DFT results

1. RbNa2AgSO (space group Pmn21): hybrid DFT (HSE06) mean atomic volume 24.5 Å³/atom
2. Ta4GeSi (space group I422): DFT-LDA DOS within ~0.2 eV of EF 0.573 states/eV per atom
3. ordered Hf0.8Zr0.2S1.8Te0.2 (space group P3m1, no. 156), +3% uniaxial strain along [11-20]: optB88-vdW calculated band gap Eg 0.00 eV
4. ordered Fe3Al0.5Ga0.5Si2 (space group I4/mmm, no. 139): HISS DOS within ~0.4 eV of EF 0.164 states/eV per atom, energy of mixing ΔE_mix (reference states: Fe3AlSi2 and Fe3GaSi2, both in space group P4/mmm) -1.184 meV atom⁻¹
5. TlInZnSiTe4 (space group I222), +1.5% uniaxial strain along [100]: hybrid DFT (HSE06) mean atomic volume 31.2 Å³/atom
6. Ti3VSi2Ge2 (space group Pm, no. 6): DFT (r2SCAN) DOS within ~0.2 eV of EF 0.573 states/eV per atom
7. CdSb2 (space group I4122, no. 98), +1.5% biaxial strain in the (110) plane: MACE-MPA-0 (machine-learned potential) (remark: without LO-TO splitting) highest-frequency Γ mode without LO–TO splitting 151 cm-1
8. ordered Mg0.5Cd0.25Hg0.25Te (space group I-4, no. 82): BEEF-vdW calculated band gap Eg 1.04 eV
9. Ag3NO3S (space group R3c, no. 161): DFT (PBEsol) θD from elastic constants 157.8 K
10. VNbTa4C3 (space group P3m1, no. 156): MACE-MPA-0 (machine-learned potential) single-crystal elastic constant C44 77.59 GPa, VRH Poisson's ratio 0.321, polycrystalline longitudinal sound velocity 5.692 km/s, isotropic aggregate VS 2.921 km/s, θD from elastic constants 409.6 K
11. BaSr2As2 (space group P-3m1): N12 single-crystal elastic constant C44 24.65 GPa, highest zone-center phonon frequency of the computed cell 150.7 cm-1, VRH Poisson's ratio 0.288, polycrystalline longitudinal sound velocity 3.400 km/s, isotropic aggregate VS 1.856 km/s, θD from elastic constants 187.7 K
12. Ga6AsP2Sb3 (space group C2/m, no. 12): DFT (PBEsol) E_f -0.03 eV/atom